Simulation summary

1. elemental silicon (Si) in Fd-3m, #227, interstitial gallium atom at a 90° Shockley partial dislocation, Burgers vector 1/6⟨112⟩, line along ⟨110⟩, glide plane (111), core structure: glide set, with the double-period reconstruction, one defect per 15.4 Å of line: HSE06 on r2SCAN geometries (remark: not checked against measurements) most stable charge state (at the core, Fermi level at mid-gap) 1 e, most stable charge state (in the bulk, Fermi level at mid-gap) 1 e